elementary step CH₃CCHC(CH₂)O* + * → CH₃CCHC(CH)O* + H* on Mo(321)
functional: harmonic transition-state theory on r2SCAN+rVV10//rev-vdW-DF2
remark: the same calculation in rev-vdW-DF2 missed its lab check on barriers
log10 k_f(200 °C) in s⁻¹: 5.7
log10 k_f(300 °C) in s⁻¹: 7.0
log10 k_f(400 °C) in s⁻¹: 7.9
300 °C reverse rate constant per site at unit coverages, log10(k/s⁻¹): 1.9

α-arsenic(III) telluride (C2/m, #12), C interstitial
functional: DD-RSH-CAM
remark: a further charge may be stable; a lower state may be missing; this method missed its lab check
lowest value of q among the stable charge states: 0.00 e

abstraction TS for TiF₄(g) + SiH₃(g) → TiF₃(g) + SiH₃F(g), doublet path
functional: ωB97X-D3(BJ)
interatomic distance R(Ti-F) of the cleaving bond: 1.86 Å
Mayer bond order (MBO) of the Ti–F bond being broken: 0.65
interatomic distance R(Si-F) of the incipient bond: 2.25 Å
Si–F Mayer bond order (forming bond): 0.24

elementary step Al(CH₂CHCH₂)I₂* → AlI₂* + CH₂CHCH₂* on RhAl(110) with mixed Al/Rh termination
functional: rev-vdW-DF2
remark: this method missed its lab check
activation energy (E_a) relative to the adsorbed reactant state: 1.15 eV
saddle-point energy with respect to the gaseous reactant: -2.36 eV

oxygen vacancy near the a-HfO₂/a-In₃GaZn₂O₈ interface, 5.1 Å into the amorphous HfO2 from interface 1, total charge +2, reaction: H in the O vacancy + H on a nearby anion → the vacancy + H2
functional: r2SCAN + transition-state theory with a kT/h prefactor
remark: one path at one site in one model; not checked against measurements
log10 k_r (s⁻¹, ZPE-corrected, T = 125 °C): 6.9
log10 k_r (s⁻¹, ZPE-corrected, T = 400 °C): 9.6

isolated neutral S–Ag diatomic system, lowest electronic state found, spin-unrestricted
functional: scalar-relativistic r2SCAN
⟨S²⟩ at 2 Å: 0.76
⟨S²⟩ at 2.2 Å: 0.76

aqueous cleavage of the Si-O bond of Si(OH)2-O in the ring Si(OH)2O(Si(OH)2O)2 (a cluster model of strained SiO2) by acid hydrolysis with H3O⁺, 3 further explicit waters, etchant at 1 mol/L, associative path
functional: r2SCAN-D4/SMD//B3LYP-D4
remark: this method missed its lab check; probably too high, as the hydronium must stay beside the bond
G(product complex) − G(separated reactants) at 25 °C: 29.6 kJ/mol

α-cristobalite SiO2(101) with 4.9 single silanols per nm², reaction O-Si(nPr)(OMe)2* + H2O → O-Si(OH)(OMe)2* + C3H8 (co-reactant's ligand exchange; following O-H* + Si(nPr)(OMe)3 → O-Si(nPr)(OMe)2* + MeOH; the grafted Si is bonded to one O of the surface), 1.63 nm² cell
functional: transition-state theory on HSE06-D3(BJ)//r2SCAN+rVV10
remark: r2SCAN+rVV10 missed its lab check on barriers; a higher saddle may lie on the way
log10 of the rate in s⁻¹ per unoccupied site for gas-phase reactant at 1 Torr crossing the barrier at 100 °C: -22.4
log10 of the rate in s⁻¹ per unoccupied site for gas-phase reactant at 1 Torr crossing the barrier at 200 °C: -17.3
log10 of the rate in s⁻¹ per unoccupied site for gas-phase reactant at 1 Torr crossing the barrier at 300 °C: -13.9
log10 of the rate in s⁻¹ per unoccupied site for gas-phase reactant at 1 Torr crossing the barrier at 400 °C: -11.5
log₁₀ of the first-order rate constant for reaction from the adsorbed state, in s⁻¹, at 100 °C: -18.8
log₁₀ of the first-order rate constant for reaction from the adsorbed state, in s⁻¹, at 200 °C: -12.2

CHCCHCCCHCHO adsorbed on Ru(10-11)
functional: rev-vdW-DF2
shortest C–Ru bond length between adsorbate and surface: 2.03 Å
shortest O–Ru bond length between adsorbate and surface: 2.00 Å
longest C-C bond length in the adsorbate: 1.43 Å
C–O bond length in the adsorbate: 1.32 Å

InGaZnO₄ in a low-density amorphous state at 5.53 g/cm³, O atom (bonded to 2 In, 1 Ga and 1 Zn at 1.80 to 2.48 Å), defect-free, quenched sample 5
functional: HSE06 on r2SCAN geometries
remark: such values missed their lab check; a learned potential made the glass
¹⁷O NMR quadrupolar coupling parameter C_Q: 2.88 MHz

4H-SiC (P63mc), Nb on C's site, on the 2a site with 4 Si neighbours at a mean 1.89 Å
functional: HSE06
nearest-neighbour Nb–Si distance, charge state 0: 2.25 Å
distance of the Nb atom from the lattice site, charge 0: 1.02 Å
nearest-neighbour Nb–C distance, charge state -1: 2.25 Å
distance of the Nb atom from the lattice site, charge -1: 1.00 Å

2×1-reconstructed Si(100) with both atoms of each dimer terminated by one H apiece, reaction Si-H* + RuO4 → Si-(RuO4·H)*, 1.18 nm² cell, gas at 10 Pa
functional: transition-state theory on optB88-vdW//r2SCAN+rVV10
remark: r2SCAN+rVV10 missed its lab check on sticking probabilities; a lower path may exist; a lower, reacted state exists; an electron probably moves on adsorption; with estimated vibrations
log10 of the rate constant from the adsorbed state in s⁻¹ at 250 °C: 10.0

the reaction SiF3I* → SiF3* + I* on Mo/Si-terminated tetragonal MoSi2(110)
functional: rev-vdW-DF2
remark: this method missed its lab check; DFT didn't follow the whole path
activation energy (E_a) relative to the adsorbed reactant state: 0.13 eV
saddle-point energy with respect to the gaseous reactant: -0.66 eV

wurtzite aluminium nitride, nitrogen–aluminum divacancy, charge +1, spin 1/2, about C1 symmetry, nucleus: Al with 4 N at 1.86 to 1.89 Å, 1.86 Å from the atom with the most spin
functional: HSE06
remark: the isotropic part lacks core polarization
isotropic hyperfine parameter a for ²⁷Al: -29.1 MHz
²⁷Al anisotropic hyperfine constant b (A∥ = a + 2b): 1.44 MHz

Mg(C₅H₅)₂ (solid), molecular crystal, space group P21/c, 2 formula units per primitive cell, hypothetical packing copied from the Fe analogue
functional: rev-vdW-DF2
remark: this method missed its lab check on differences between like compounds; probably too high, as the crystal has no thermal expansion or disorder; a very soft mode may overstate the entropy and pressure
solid-to-vapor entropy change at 1 bar and 298 K: 176 J/(mol K)

(0001)-oriented wurtzite Al₀.₆₇Sc₀.₃₃N between shorted (111)-oriented platinum electrodes, 8 cation planes thick, ordered alloy with zigzag chains of the rarer cation, fcc Pt strained to fit the film, abrupt single-domain model, with Si in place of all the outermost cations at its top interface, polarized toward the top interface
functional: r2SCAN+rVV10
remark: not checked against measurements; an electrode reconstructed
internal electric field along the film normal (positive along the polarization): 4.1 MV/cm